[r²SCAN+rVV10] CoY7I12 (space group R-3, rhombohedral) (remark: without LO-TO splitting): ω_max(Γ) = 262 1/cm
[r2SCAN] Ga2SiSe (space group I-42d, tetragonal), at 600 K: median phonon MFP for thermal transport = 51 nm, median vg (heat carriers) = 2.5 km s⁻¹, median lifetime of heat-carrying phonons = 18 ps
[r2SCAN] LaVO4 (lanthanum orthovanadate) (space group P21/c, monoclinic), at 300 K: third- to second-order force ratio F3/F2 in percent at classical thermal displacements = 15, Γ_4ph as a percentage of Γ_total for heat-carrying phonons = 9, Wigner coherence term as a percentage of total κL = 19
[r²SCAN + spin-orbit coupling] orthorhombic silver aluminum oxide (remark: The undoped crystal's own electrons and holes change the coefficient by 10 μV/K or more up to 10¹⁸ per cm³ at 900 K, and the second set's often at heavier doping and lower temperature too. Those values hang on the gap, and on giving electrons and holes the same relaxation time. r2SCAN usually makes a gap too narrow. HSE06 gives these bands a gap of 2.35 eV): thermopower of the undoped material at 900 K assuming DOS-proportional scattering = -653 μV/K
[r²SCAN+U] TiMn3O8 (space group P63mc, hexagonal), at 300 K: frequency below which phonons contribute 50% of κL in 100 nm grains = 111 1/cm, frequency below which phonons contribute 90% of κL in 100 nm grains = 244 1/cm
[r2SCAN] GaAuBa (space group P213, cubic): EPC constant λ = 0.19, share of the total EPC constant due to the three lowest-frequency phonon branches = 16 %, Tc = 0.00 K, Tc (anisotropic) = 0.00 K, phonon-enhanced Sommerfeld coefficient = 1.9 mJ/(K² mol of formula units), density of states at the Fermi level for both spins = 0.22 per eV per atom
[r2SCAN] YLaSb2O8 (space group I-4, tetragonal): stiffness coefficient c16 = 34.8 GPa
[r2SCAN] AlZnAgF6 (space group P-31c, trigonal): highest LO frequency of the IR-active modes = 657 1/cm
[r²SCAN+rVV10] KBr (potassium bromide) (space group Pm-3m, cubic): constant-volume specific heat (Cv, 298 K) = 0.412 J/(g K)
[r2SCAN] BaBi2O6 (space group Fddd) (remark: without LO-TO splitting): ω_max(Γ) = 593 1/cm
[r²SCAN+U] Fe6O7F5 (space group C2, monoclinic): 1D u_rms(Fe) at 298 K = 0.070 Å, 1D u_rms(O) at 298 K = 0.081 Å, 1D u_rms(F) at 298 K = 0.093 Å
[HSE06 + spin-orbit coupling] La2BiCuS5 (space group Pnma), holes: thermopower S with 1e+18 carriers/cm³ at 300 K = 460 μV/K, thermopower S with 1e+19 carriers/cm³ at 300 K = 268 μV/K, thermopower S with 1e+20 carriers/cm³ at 300 K = 124 μV/K, thermopower S with 1e+21 carriers/cm³ at 300 K = 79 μV/K